Calculated properties

| Formula | Symmetry | Case | Method | Remark | Result |
|---|---|---|---|---|---|
| Ge$_{2}$Sc$_{2}$O$_{5}$ | P$\bar{3}$m1 | - | LDA | doubtful | orientationally averaged effective hole mass (harmonic average) 1.757 mₑ |
| ilmenite cadmium metastannate | R$\bar{3}$ | ε_[0001] = -1.5%, uniaxial | LDA | doubtful | orientationally averaged effective hole mass (harmonic average) 2.545 mₑ |
| GaAl$_{3}$As$_{4}$ | Cm | +1.5% [001]/[010] shear strain | GLLB-SC | - | orientationally averaged effective hole mass (harmonic average) 0.299 mₑ |
| Mg$_{2}$CdZn$_{3}$O$_{6}$ | P3m1 | ε$_{biax}$ = +1.2% in the (11$\bar{2}$0) plane | r2SCAN+D4 | - | orientationally averaged effective hole mass (harmonic average) 1.176 mₑ |
| Sn$_{2}$Ge$_{2}$Se$_{5}$S$_{3}$ | - | free-standing 2D crystal | GLLB-SC | - | orientationally averaged effective hole mass (harmonic average) 0.386 mₑ |
| mercury monobromide (HgBr) | I4/mmm | - | LDA | - | orientationally averaged effective hole mass (harmonic average) 0.641 mₑ |
| Cu3NbSe2S2 | Cmm2 | +1% biaxial strain in the (001) plane, other dimensions held | LDA | - | orientationally averaged effective hole mass (harmonic average) 0.655 mₑ |
| WTeO6 | I4/m | - | PBE | doubtful | orientationally averaged effective hole mass (harmonic average) 1.752 mₑ |
| Ba2HfPbO6 | P4/mmm | - | r2SCAN | doubtful | orientationally averaged effective hole mass (harmonic average) 0.591 mₑ |
| Al$_{4}$PAs$_{2}$Sb | Pmm2 | - | PBEsol | - | orientationally averaged effective hole mass (harmonic average) 0.345 mₑ; Hill shear modulus 37.61 GPa; E$_{Hill}$ 95.63 GPa; Voigt-Reuss-Hill Poisson ratio ν$_{VRH}$ 0.271; empirical-model Hv 5.679 GPa |
| zirconium titanate (ZrTiO$_{4}$) | I$\bar{4}$m2 | ε$_{biax}$ = -1% in the (001) plane | LDA | doubtful | orientationally averaged effective hole mass (harmonic average) 2.866 mₑ |
| Ge$_{2}$SiN$_{4}$ | Imma | +3.6% [001]/[100] shear strain | LDA | doubtful | orientationally averaged effective hole mass (harmonic average) 0.913 mₑ |
| defect chalcopyrite CdAl$_{2}$Te$_{4}$ | I$\bar{4}$ | ε$_{biax}$ = -1.5% in the (001) plane | RPBE+D3 | - | orientationally averaged effective hole mass (harmonic average) 0.289 mₑ |
| ScCdInO$_{4}$ | R3m | ε$_{biax}$ = -2% in the (11$\bar{2}$0) plane | PBE | doubtful | orientationally averaged effective hole mass (harmonic average) 1.732 mₑ |
| YSc$_{2}$In$_{3}$N$_{6}$ | Cm | ε$_{biax}$ = +2.4% in the (001) plane | PBE | doubtful | orientationally averaged effective hole mass (harmonic average) 0.897 mₑ |
| BaAu$_{2}$O$_{4}$ | I4$_{1}$/a | - | r2SCAN | doubtful | orientationally averaged effective hole mass (harmonic average) 1.984 mₑ |
| cubic perovskite barium zirconium oxide | - | - | PBE | doubtful | orientationally averaged effective hole mass (harmonic average) 1.233 mₑ |
| PbHgTe$_{2}$ | R3m | ε$_{biax}$ = +2.4% in the (0001) plane | r2SCAN+D3(BJ) | - | orientationally averaged effective hole mass (harmonic average) 0.460 mₑ; strain-induced change in total energy 7.668 meV atom⁻¹; half-trace of the in-plane stress tensor (compression negative) 1.324 GPa |
| ScGa3Al2P6 | P3m1 | - | PBE | - | orientationally averaged effective hole mass (harmonic average) 0.391 mₑ |
| zirconium orthogermanate (ZrGeO$_{4}$) | Cmmm | - | PBE | - | orientationally averaged effective hole mass (harmonic average) 1.784 mₑ |
| LiPSe2 | Cc | - | PBE+D3 | - | orientationally averaged effective hole mass (harmonic average) 0.574 mₑ |
| Mg$_{2}$Zn$_{3}$O$_{5}$ | R3m | ε_[0001] = -2%, uniaxial | PBEsol+D3 | - | orientationally averaged effective hole mass (harmonic average) 0.807 mₑ; strain-induced change in total energy 2.372 meV atom⁻¹; uniaxial stress (tension positive) -3.192 GPa |
| Al6As5Sb | P3m1 | +0.5% biaxial strain in the (0001) plane | PBE | - | orientationally averaged effective hole mass (harmonic average) 0.273 mₑ; strain-induced change in total energy 0.524 meV atom⁻¹; half-trace of the in-plane stress tensor (compression negative) 0.703 GPa |
| SnS2 | - | sheet | LDA | - | orientationally averaged effective hole mass (harmonic average) 0.441 mₑ |
| W$_{2}$Se$_{3}$Te | - | free-standing 2D crystal, biaxial in-plane strain ε = +1.6% | PBE | - | orientationally averaged effective hole mass (harmonic average) 0.432 mₑ; strain-induced change in total energy 6.292 meV atom⁻¹; mean normal membrane stress (tension positive) 1.968 N/m |
| In$_{5}$AlP$_{5}$As | P3m1 | - | PBEsol | - | orientationally averaged effective hole mass (harmonic average) 0.141 mₑ |
| Mg$_{2}$TiSiO$_{6}$ | R3 | ε$_{biax}$ = +0.8% in the (10$\bar{1}$0) plane | r2SCAN | - | orientationally averaged effective hole mass (harmonic average) 1.588 mₑ; strain-induced change in total energy 1.177 meV atom⁻¹; half-trace of the in-plane stress tensor (compression negative) 2.851 GPa |
| MgZnZr2O6 | R3 | - | PBE | - | orientationally averaged effective hole mass (harmonic average) 1.785 mₑ |
| Sc$_{2}$InBiO$_{6}$ | Cm | - | PBEsol | doubtful | orientationally averaged effective hole mass (harmonic average) 1.691 mₑ |
| Ge$_{3}$N$_{2}$O$_{3}$ | Cmc2$_{1}$ | - | SCAN | - | orientationally averaged effective hole mass (harmonic average) 1.012 mₑ |
| berlinite (aluminium orthophosphate) | - | uniaxially strained by +3% along [11$\bar{2}$0], zero transverse strain | LDA | - | orientationally averaged effective hole mass (harmonic average) 3.930 mₑ; strain-induced change in total energy 2.147 meV atom⁻¹; uniaxial stress (tension positive) 1.873 GPa |
| hafnium zirconate (HfZrO$_{4}$) | P2$_{1}$ | - | revPBE | doubtful | orientationally averaged effective hole mass (harmonic average) 2.381 mₑ |